r2SCAN meta-GGA predicts that a Fe_Ru center in Sc3RuAl2 [#123] (1 of 4 replaced) has a N(E) within ~0.4 eV of E_F of 0.361 states/eV per atom. r2SCAN meta-GGA gives a neutral V_In center (site 3 of 4) in ordered In0.5Ga0.125Al0.375N [#6] (32-atom host supercell, chemical potentials taken from the elemental phases) an E_f of 6.04 eV. DFT-LDA predicts that an As_N center in Ga3AlN3P [#160] (8.33% As doping) has a theoretical energy gap between occupied and unoccupied states of 0.041 eV. SG4 gives Sr2SnS3 (001) [#15] (film thickness 15.9 Å) (remark: doubtful: it includes the strain energy of another functional's geometry) an E_surf of 0.43 J/m². vdW-DF-cx gives a (001)-oriented film of Ba3Pd3Cu (thickness: approx. 15 Å, indexing: ordered cell) a N(E) within ~0.2 eV of E_F of 0.331 states/eV per atom. r2SCAN meta-GGA gives Sc3Pt2Al (100) [#71] (film thickness 5.3 Å) a workfunction of 3.54 eV. r2SCAN meta-GGA predicts that a neutral Pd interstitial in PdNiCuIn2 [P3m1] (30-atom cell) has a N(E) within ~0.4 eV of E_F of 0.417 states/eV per atom. HSE06 hybrid DFT gives the (10-10) surface of HfCu2Al [P63/mmc] (10.8 Å film) a theoretical band-gap energy of 0.00 eV. r2SCAN+rVV10 gives YCuBC (100) [#129] (film thickness 3.5 Å) (remark: doubtful: it includes the strain energy of another functional's geometry) an E_surf of 2.10 J/m². HSE06+D3 gives an isolated sheet of Hf2ZrS4Te2 [#12] (thickness 1 layer) an IP of 5.38 eV. r2SCAN meta-GGA predicts that GdBiO4 (001) [#14] (film thickness 11.6 Å) has an IP of 6.12 eV. HSE06 hybrid DFT predicts that NbWPd2Si2 (010) [#11] (film thickness 3.7 Å) has a N(E) within ~0.2 eV of E_F of 0.393 states/eV per atom. HSE06 hybrid DFT predicts that MgLaGa2Al [#119] (remark: doubtful: it includes the strain energy of another functional's geometry) has a formation enthalpy of -0.55 eV atom⁻¹. DFT-LDA gives ordered PbSn2S1.5Se1.5 (110) [#10] (film thickness 10.8 Å) an IP of 4.86 eV. MACE-MPA-0 (machine-learned potential) gives a neutral Ru_Co center in VRuCoSi3 [#160] (24-atom host supercell, chemical potentials taken from the elemental phases) an E_f of 0.15 eV. TASK gives an As_Sb center in Cu3SbSe4 [#215] (1 of 4 replaced) a N(E) within ~0.4 eV of E_F of 0.382 states/eV per atom.